an O vacancy with added H and F near the interface of amorphous SiO2 on amorphous InGaZnO4 (model 2), 0.4 Å into the amorphous SiO2 from interface 1; DFT-HSE06 (remark: one site in one model; one charge is only metastable; includes a wider rearrangement of the stack; its depth differs with its charge; this method missed its lab check); (+2/0) charge transition level above the VBM of amorphous InGaZnO4: 3.04 eV
interstitial-type H defect near the boundary of non-crystalline Al2O3 on non-crystalline InGaZnO4, depth of 4.5 Å in amorphous InGaZnO4 from interface 1, 1 O neighbor(s) in charge state +1, 1 Ga neighbor(s) in charge state -1; HISS (remark: one site in one model; one charge is only metastable; the H stays a proton, with its electrons on the stack's own atoms; its depth differs with its charge; the same calculation in HSE06 missed its lab check); (+1/0) charge transition level above the VBM of amorphous InGaZnO4: 4.92 eV